First-principles data

According to PBEsol on HSE06 geometries, Ag on Zn's site next to N on O's site in wurtzite ZnO (P63mc) (charge 0, spin 1, about C1 symmetry, nucleus: Zn with 3 O at 1.95 Å and 1 N at 2.08 Å, 2.08 Å from the atom with the most spin) (remark: the ground state is unsure; the isotropic part lacks core polarization) has an isotropic hyperfine coupling constant of ⁶⁷Zn of -2.44 MHz and a ⁶⁷Zn anisotropic hyperfine constant b (A∥ = a + 2b) of 3.76 MHz.